Compound; Case; Method; Remark; Result
a-In–Ga–Zn–O with cation ratio In:Ga:Zn = 1:4:1; O atom (bonded to 3 Ga at 1.85 to 1.92 Å), defect-free, quenched sample 1; r2SCAN with semicore states; "such values missed their lab check; a learned potential made the glass"; ¹⁷O quadrupolar coupling constant C_Q 5.81 MHz
amorphous InGaZnO₄ quenched at 270 K/ps; "O atom (bonded to 1 In, 1 Ga and 2 Zn; 3.17 Å from the defect) at an O vacancy holding one H (charge +1; as H on metal; the missing O was bonded to 1 In, 1 Ga and 2 Zn; nearest metals Ga at 1.9 Å, Zn at 2.0 Å, In at 2.1 Å, Zn at 2.6 Å and Ga at 3.5 Å)"; DFT (r2SCAN); "such values missed their lab check; a learned potential made the glass"; "¹⁷O quadrupolar coupling constant C_Q 2.70 MHz; electric field gradient asymmetry parameter 0.70"
a-In–Ga–Zn–O with cation ratio In:Ga:Zn = 2:1:2; "O atom (neighbours Zn at 1.90 Å (which has 4 O), In at 2.13 Å (6 O), In at 2.15 Å (5 O); 3.86 Å from the defect) at an O vacancy holding one H (charge -1; as H on metal; the missing O was bonded to 3 In and 1 Ga; nearest metals Ga at 1.6 Å, In at 2.2 Å, In at 2.4 Å, In at 2.5 Å and Ga at 3.4 Å)"; LAK on r2SCAN geometries; "such values missed their lab check; a learned potential made the glass; it may ionize in a larger cell; metals trap two of the electrons, and in HSE06 such forms are almost never as stable as charge +1; includes a lasting rearrangement of the glass"; "¹⁷O quadrupolar coupling constant C_Q 4.18 MHz; electric field gradient asymmetry parameter 0.35"
a-In–Ga–Zn–O with cation ratio In:Ga:Zn = 4:2:3; "O atom (neighbours Zn at 2.02 Å (which has 4 O), Zn at 2.05 Å (4 O), Zn at 2.11 Å (4 O), In at 2.13 Å (5 O); 2.62 Å from the defect) at an O vacancy (charge 0; the missing O was bonded to 2 In, 1 Ga and 1 Zn; nearest metals In at 1.7 Å, Zn at 1.9 Å, In at 2.5 Å, Ga at 2.6 Å and Zn at 3.5 Å)"; HSE06 on r2SCAN geometries; "such values missed their lab check; a learned potential made the glass; it may ionize in a larger cell"; "¹⁷O quadrupolar coupling constant C_Q 3.34 MHz; electric field gradient asymmetry parameter 0.23"
amorphous In-Ga-O with In:Ga = 1:5; "O atom (bonded to 3 Ga; 3.17 Å from the defect) at an O vacancy holding one H (charge +1; as H on metal; the missing O was bonded to 1 In and 3 Ga; nearest metals Ga at 2.0 Å, In at 2.3 Å, Ga at 2.4 Å, Ga at 2.9 Å and In at 3.6 Å)"; HSE06 on r2SCAN geometries; "such values missed their lab check; a learned potential made the glass"; ¹⁷O quadrupolar coupling constant C_Q 6.75 MHz
a-In–Ga–Zn–O with cation ratio In:Ga:Zn = 2:1:1; O atom (bonded to 4 In at 2.11 to 2.27 Å), defect-free, quenched sample 2; HSE06 on r2SCAN geometries; "such values missed their lab check; a learned potential made the glass"; ¹⁷O quadrupolar coupling constant C_Q -2.59 MHz
amorphous In-Ga-O with In:Ga = 1:2; "O atom (bonded to 1 In and 2 Ga; 3.09 Å from the defect) at an O vacancy (charge 0; the missing O was bonded to 2 In and 2 Ga; nearest metals Ga at 1.5 Å, In at 1.9 Å, In at 2.3 Å, Ga at 2.5 Å and Ga at 3.4 Å)"; DFT (r2SCAN); "such values missed their lab check; a learned potential made the glass"; "¹⁷O quadrupolar coupling constant C_Q 4.59 MHz; electric field gradient asymmetry parameter 0.31"
a-In–Ga–Zn–O with cation ratio In:Ga:Zn = 3:1:1; O atom (bonded to 1 In, 1 Ga and 1 Zn at 1.80 to 2.12 Å), defect-free, quenched sample 3; HSE06 on r2SCAN geometries; "such values missed their lab check; a learned potential made the glass"; ¹⁷O quadrupolar coupling constant C_Q 4.65 MHz
a-In–Ga–Zn–O with cation ratio In:Ga:Zn = 1:3:6; "O atom (neighbours Ga at 1.85 Å (which has 3 O), Zn at 1.99 Å (4 O), In at 2.17 Å (5 O); 2.41 Å from the defect) at an O vacancy (charge 0; the missing O was bonded to 1 In, 2 Ga and 1 Zn; nearest metals Ga at 1.7 Å, Ga at 1.7 Å, Zn at 1.8 Å, In at 2.7 Å and Ga at 3.2 Å)"; DFT (r2SCAN); "such values missed their lab check; a learned potential made the glass"; "¹⁷O quadrupolar coupling constant C_Q 4.55 MHz; electric field gradient asymmetry parameter 0.72"
amorphous In-Ga-Zn oxide (In:Ga:Zn = 3:1:2); "O atom (bonded to 2 In, 1 Ga and 1 Zn; 2.67 Å from the defect) at an O vacancy holding two H (charge +2; as one H on metal and a hydroxyl; the missing O was bonded to 4 In; nearest metals In at 2.0 Å, In at 2.2 Å, In at 2.3 Å, In at 2.5 Å and Ga at 3.5 Å)"; LAK on r2SCAN geometries; "such values missed their lab check; a learned potential made the glass; includes a lasting rearrangement of the glass; the sign means little, as η is near 1"; ¹⁷O quadrupolar coupling constant C_Q -3.49 MHz
a-In–Ga–Zn–O with cation ratio In:Ga:Zn = 2:2:1; O atom (bonded to 2 Ga and 1 Zn at 1.84 to 1.97 Å), defect-free, quenched sample 2; LAK on r2SCAN geometries; "such values missed their lab check; a learned potential made the glass"; ¹⁷O quadrupolar coupling constant C_Q 5.23 MHz
amorphous In-Ga-Zn oxide (In:Ga:Zn = 1:1:4); "O atom (bonded to 1 Ga and 3 Zn; 2.85 Å from the defect) at an O vacancy holding one H (charge -1; as H on metal; the missing O was bonded to 1 Ga and 2 Zn; nearest metals Zn at 1.6 Å, Zn at 1.7 Å, Zn at 2.1 Å, Zn at 2.2 Å and Zn at 3.3 Å)"; DFT (r2SCAN); "such values missed their lab check; a learned potential made the glass; it may ionize in a larger cell; metals trap two of the electrons, and in HSE06 such forms are almost never as stable as charge +1; includes a lasting rearrangement of the glass"; "¹⁷O quadrupolar coupling constant C_Q 2.39 MHz; electric field gradient asymmetry parameter 0.67"
a-In–Ga–Zn–O with cation ratio In:Ga:Zn = 5:1:6; "O atom (bonded to 2 In and 2 Zn; 3.02 Å from the defect) at an O vacancy (charge +2; the missing O was bonded to 2 In and 2 Zn; nearest metals Zn at 2.3 Å, In at 2.4 Å, Zn at 2.5 Å, In at 2.6 Å and Zn at 3.0 Å)"; DFT (r2SCAN); "such values missed their lab check; a learned potential made the glass"; "¹⁷O quadrupolar coupling constant C_Q 1.91 MHz; electric field gradient asymmetry parameter 0.71"
amorphous Ga2O3; "O atom (bonded to 3 Ga; 2.85 Å from the defect) at an O vacancy (charge 0; the missing O was bonded to 3 Ga; nearest metals Ga at 1.5 Å, Ga at 1.7 Å, Ga at 2.2 Å, Ga at 3.3 Å and Ga at 3.5 Å)"; HSE06 on r2SCAN geometries; "such values missed their lab check; a learned potential made the glass"; ¹⁷O quadrupolar coupling constant C_Q 4.43 MHz
amorphous In-Zn-O with In:Zn = 5:1; "O atom (bonded to 3 In; 3.96 Å from the defect) at an O vacancy (charge +2; the missing O was bonded to 2 In and 1 Zn; nearest metals In at 1.9 Å, Zn at 2.0 Å, In at 2.2 Å, In at 3.0 Å and In at 3.2 Å)"; HSE06 on r2SCAN geometries; "such values missed their lab check; a learned potential made the glass; the structure isn't a minimum in HSE06"; ¹⁷O quadrupolar coupling constant C_Q 3.82 MHz
amorphous Ga-Zn oxide (Ga:Zn = 1:2); "O atom (bonded to 1 Ga and 2 Zn; 3.54 Å from the defect) at interstitial H (charge -1; as a hydroxyl; nearest metals Zn at 2.5 Å, Zn at 2.7 Å, Zn at 2.8 Å, Ga at 2.9 Å and Ga at 3.0 Å)"; HSE06 on r2SCAN geometries; "such values missed their lab check; a learned potential made the glass; it may ionize in a larger cell; metals trap two of the electrons, and in HSE06 such forms are almost never as stable as charge +1"; ¹⁷O quadrupolar coupling constant C_Q 2.74 MHz